Calculated properties

Crystal; Space group; System; Functional; Remark; Result
Al; Fm-3m, cubic; Ni diffusing by the vacancy mechanism, Al-site substitutional–vacancy pair, vacancy also on the Al site; RPBE on r2SCAN geometries; not checked against measurements; "migration barrier in all three dimensions 0.81 eV; highest saddle-point energy for solute jumps, relative to the most stable solute–vacancy pair 0.81 eV; vacancy–solute binding energy, positive for attraction -0.05 eV"
(CH3)2NNH2 on Mo(110) precovered with 1.7 ethylbenzene molecules per nm²; -; 1.75 nm² cell, PhEt: ethylbenzene; RPBE//rev-vdW-DF2; "the same calculation in rev-vdW-DF2 missed its lab check on clean surfaces; the search may have missed a lower arrangement of the layer; the clean surface's cell may differ in width"; adsorption energy relative to that on the clean surface (positive = destabilized) 0.74 eV
wurtzite AlN; P63mc; Y on Al's site next to a vacancy of N, in its lowest form at each charge; HSE06; "the spin is unsure; not checked against measurements"; "Ω_rel for q = -1 with EF at the valence-band maximum 11.4 Å^3; relaxation volume for q = -1, EF at the CBM 4.4 Å^3; dΔE_f/dε for (001) in-plane biaxial strain (positive in tension), q = -1, εF = 0 at the VBM -358 meV/%; strain derivative of the defect formation energy for uniaxial stress along [100] (tensile strain positive), charge state -1, EF at the VBM, minimum over defect orientations -153 meV/%; formation energy change per unit tensile strain under [100] uniaxial stress, highest value over orientations, q = -1, EF at the valence band maximum -114 meV/%"
InP; P63mc; wurtzite structure, in shear on (0001) along [1-100], other stresses relaxed; r2SCAN; -; "relative volume change at 1.4% shear strain 0.0 %; relative volume change at 3.5% shear strain 0.0 %; relative volume change at 7% shear strain -0.1 %; relative volume change at 10.5% shear strain -0.3 %; relative volume change at 14% shear strain -0.6 %; relative volume change at 17.5% shear strain -1.0 %"
initially bare Au(111), after adsorbing 13.7 Cl per nm²; -; 0.87 nm² cell; r2SCAN+rVV10; a rebuilt layer, which a real surface needn't reach; "mean Bader charge per added chlorine atom bonded to 1 Au -0.29 e; r(Cl-Au), average bond length for added Cl atoms bonded to 1 Au 2.263 Å"
CdTe; -; P–P complex (P_Te–P_Te), charge +1, C2v symmetry, local vibrational mode: the 3rd highest of 5, shared by the defect's P and P; HSE06 at r2SCAN's lattice; -; ω_harm (64-site cell, 1 k-point) 252 cm^-1
ZnBr2/SnSe2 bilayer with CdI2-type ZnBr2 over SnSe2, antiparallel, in AbC AcB stacking; -; stacking sequence read from the bottom up, capital letters denote anions, lattice-matched by strain; r2SCAN+rVV10; "not checked against measurements; rough, as the fitted sliding curve is poor"; in-plane rigid-layer mode frequency 13.7 cm^-1
first transition state in the aqueous cleavage of the Ge-N bond of GeF3-NH2 (a cluster model of the oxidised surface of a nitride of Ge) by HF with H3O⁺; -; "3 further explicit waters, etchant at 1 mol/L, its parts already together, associative path; at this point: Ge-F forms and H transfer"; B3LYP-D4/C-PCM; -; "Ge-N bond distance (bond to the leaving group) 1.806 Å; abs(ν_imag) 60 cm^-1; internuclear distance of the nascent Ge–F bond 3.206 Å; ∠(incoming group···central atom–leaving group) 65 °"